{"compound": "BaPbHfZrO₆", "space_group": "Cm", "method": "HSE06", "remark": "doubtful: it includes the strain energy of another functional's geometry", "mixing energy relative to BaPbHf₂O₆ and BaPbZr₂O₆ in the Imm2 structure [meV per atom]": -0.241}